According to TASK, an O vacancy with added 2 H near the interface of SiO2 on Si(001) (model 2) (at a depth of 0.2 Å in amorphous SiO2 from interface 1) (remark: one site in one model; shallow levels aren't counted) has a q for all EF within the Si band gap of 0.00 e.

At the TASK level, interstitial O near the interfaces of the Si(001)/SiO2/Hf0.5Zr0.5O2 stack (0.7 Å into the amorphous SiO2 from interface 2, the first interface of SiO2 with Hf0.5Zr0.5O2, bonded to 1 Hf + 2 Zr at charge 0, bonded to 1 Hf + 2 Si at charge -2) (remark: one site in one model; shallow levels aren't counted; its depth differs with its charge) shows a q for all EF within the Si band gap of -2 e.

According to HSE06, interstitial Li near the interface of HfO2/SiO2 on Si(001) (model 2) (2.3 Å into the amorphous SiO2 from interface 3, the second interface of SiO2 with HfO2, bonded to 2 O at charge +1) (remark: one site in one model; shallow levels aren't counted) has a q for all EF within the Si band gap of 1 e.

At the TASK level, near-interface P_Si in the Si4O5N2/Si(001) system (distance to interface 2 = 1.6 Å, in a-Si4O5N2, nearest neighbors 1 × N, 3 × O) (remark: one site in one model; shallow levels aren't counted) shows a q for all EF within the Si band gap of 1 e.

At the TASK level, a near-interface N vacancy with incorporated O in the Si3N4/Si(001) stack (at a depth of 0.3 Å in amorphous Si3N4 from interface 1) (remark: one site in one model; shallow levels aren't counted; the defect moves or rebonds away from this site; includes a wider rearrangement of the stack; its depth differs with its charge) shows a q for all EF within the Si band gap of 1 e.

At the HSE06 level, dangling bond on a Si atom bonded to three Si, with added NH2, near the interface of Al2O3 on Si(001) (top interface Al2O3/Si(001), no. 1, 0.9 Å on the Si side) (remark: one site in one model; shallow levels aren't counted; a lower structure may be missing; the passivant also bonds to other atoms; its depth differs with its charge) shows a q for all EF within the Si band gap of 0.00 e.